Simulation summary

## Cu<sub>2</sub>CdGeS<sub>2</sub>Te<sub>2</sub> (Fmm2), S<sub>i</sub><sup>0</sup>, periodic cell with 32 atoms
r2SCAN0 results
computed width of the largest electronic gap close to E<sub>F</sub>: 1.677 eV
computed E<sub>gap</sub> (HOMO-LUMO): 1.677 eV

## AlOCl, ultrathin sheet
HSE06 results
computed width of the largest electronic gap close to E<sub>F</sub>: 5.830 eV
computed E<sub>gap</sub> (HOMO-LUMO): 5.830 eV

## Pb2CdSeTe2 (P3m1), P substituting for Te (next to 6 Pb), 1 in 8
HSE06 results
computed width of the largest electronic gap close to E<sub>F</sub>: 0.511 eV
computed E<sub>gap</sub> (HOMO-LUMO): 0.000 eV

## Sn3GeSi2 (I-4m2)
HSE06 results
computed width of the largest electronic gap close to E<sub>F</sub>: 0.791 eV
computed E<sub>gap</sub> (HOMO-LUMO): 0.791 eV